r2SCAN gives Nb$_3$BP (Cmcm, No. 63) an absorption of a small sphere in water (400 to 700 nm) of 12 μm²/μm³ and an absorption of a small sphere in water (700 to 1350 nm) of 5.0 μm²/μm³.

r2SCAN predicts that Sr$_2$Ag$_6$Al$_3$ (R$\bar{3}$c, No. 167) has an absorption of a small sphere in water (400 to 700 nm) of 22 μm²/μm³ and an absorption of a small sphere in water (700 to 1350 nm) of 4.2 μm²/μm³.

r2SCAN predicts that Yb$_3$Ag$_2$Al$_7$ (R$\bar{3}$m, No. 166) has an absorption of a small sphere in water (400 to 700 nm) of 13 μm²/μm³ and an absorption of a small sphere in water (700 to 1350 nm) of 5.2 μm²/μm³.

r2SCAN gives Ba$_2$Pt$_6$InAs (R$\bar{3}$m, No. 166) an absorption of a small sphere in water (400 to 700 nm) of 17 μm²/μm³ and an absorption of a small sphere in water (700 to 1350 nm) of 5.7 μm²/μm³.